Computed values

With HSE, we obtain for a phosphorus substitutional on boron in h-BN in P63/mmc a dNN(P–N) at q = +2 of 1.60 Å, an off-center distance of the P dopant, charge state +2 of 0.77 Å, a dNN(P–N) at q = +1 of 1.62 Å, an off-center distance of the P dopant, charge state +1 of 0.51 Å, a dNN(P–N) at q = 0 of 1.69 Å and an off-center distance of the P dopant, charge state 0 of 0.65 Å.
With r²SCAN, we obtain for a phosphorus substitutional on yttrium in YAl3N4 in Cm (an ordered alloy) a dNN(P–N) at q = +2 of 1.66 Å, an off-center distance of the P dopant, charge state +2 of 0.04 Å, a dNN(P–N) at q = 0 of 1.67 Å and an off-center distance of the P dopant, charge state 0 of 1.02 Å.